PBE gives TiNbRu4Al2(10-10) (space group #166) (d_slab = 3.7 Å) a work function of 4.23 eV.
r2SCAN0 predicts that Li2PNO2 (space group #36) has a calculated widest gap near the Fermi level of 8.605 eV and a calculated gap between filled and empty levels of 8.605 eV.
PBE predicts that Mn3Sn(0001) (space group #194) (d_slab = 6.5 Å) has a spin polarisation near the Fermi level of -41.89 % and a largest spin moment on one atom of 3.361 μB.
PBE predicts that the (11-20) surface of HfTaC2 (space group R-3m) (9.5 Å film) has a calculated band gap of 0.00 eV.
PBE predicts that a (110) film of Nb (about 12 Å thick, with Ta for the outermost Nb) has a mean distance to the nearest neighbour of 2.800 Å, a height between the outermost atoms of 9.155 Å and a distance from a replaced site to the nearest atom of the rest of the film of 2.784 Å.
PBE gives VMoNi4(1 0 0) (space group #12) (d_slab = 8.4 Å) a mean distance to the nearest neighbour of 2.502 Å, a distance between the film's outermost nuclei of 6.240 Å and a shortest distance between two atoms of 2.492 Å.
PBE predicts that the (001) surface of Sr2FeO4 (space group I4/mmm) (12.4 Å film) has a largest spin moment on one atom of 2.768 μB.
RPBE predicts that InPb(11-20) (space group #166) (d_slab = 7.0 Å) (remark: doubtful: it includes the strain energy of another functional's geometry) has a surface energy of 0.27 J/m2.
EAM (force field) gives copper(0 0 1) (d_slab = 10.9 Å) a surface energy of 1.29 J/m2. Experimentally, Cu (fcc, Fm-3m) has a mean surface energy of 1.7 J/m².
LDA predicts that neutral V_Zr in ZrPtSi2 (space group #51) (32 atoms per supercell) has a mean outward shift of the defect site's first shell of neighbours of -0.210 Å and a largest shift of a host atom of 0.537 Å.
PBEsol gives P substituting for C (site 5 of 5) in Hf2Si3C5 (space group P3m1) (1 in 15) a lattice constant a of 3.290 Å, a lattice constant c of 13.78 Å, a mean distance from the doped site to its 4 nearest neighbours of 2.269 Å and a change in volume per atom of 3.385 %.
r2SCAN predicts that P_S (site 2 of 3) in a sheet of Mo2S3Se (with 5.56% phosphorus) (remark: doubtful) has a work function of 5.70 eV.
rev-vdW-DF2 predicts that GeBrI (space group #156) has a lattice constant a of 4.135 Å, a lattice constant c of 6.561 Å, a density of 4.775 g/cm³, a mean distance to the nearest neighbour of 2.903 Å and a mean spacing of the layers of 6.561 Å.
PBE predicts that neutral V_Nb (next to 3 C and 3 N) in Nb3CN2 (space group #187) (vs. pure elements, 24 atoms/cell) (remark: doubtful: it includes the strain energy of another functional's geometry) has a defect formation energy of 3.82 eV.
HSE06 gives Sn2SSe3 (space group #6) a calculated smallest direct gap of 1.380 eV.
PBE gives the (11-20) surface of Cd2Zn3S3Se2 (space group R3m) (5.9 Å film) an electron affinity of 3.72 eV.
r2SCAN gives Ti_W in W2MoN3 (space group #187) (1/8 substitution) a substitution energy of -4.50 eV.
PBE+D3(BJ) gives Sn_Al (site 2 of 3) in GaAl3O6 (space group #146) (with 8.33% tin) a largest spin moment on one atom of 0.695 μB.
PBEsol gives KSbS2 (space group #15) an energy of formation of -0.74 eV/atom.
LDA gives neutral V_Se (site 2 of 3) in a sheet of Bi2Sb2Se3Te3 (20 atoms per supercell) (remark: doubtful) an ionization energy of 5.02 eV.
PET-OMAD-S (machine-learned potential) predicts that neutral N_i in α-tungsten disilicide (Si-rich limit, 27-atom supercell) has a defect formation energy of 2.61 eV.
PBEsol predicts that the (100) surface of TiNbO4 (space group I-4m2) (3.9 Å film) has a work function of 3.97 eV.
LDA predicts that a neutral La interstitial in LaTaO4 (space group Cmc21) (24-atom cell, from the pure elements) has a defect formation energy of 2.57 eV.
PBE+D4 predicts that the (110) surface of Li4BaN2 (space group I41/amd) (4.1 Å film) (remark: doubtful: it includes the strain energy of another functional's geometry) has a surface energy of 1.21 J/m2.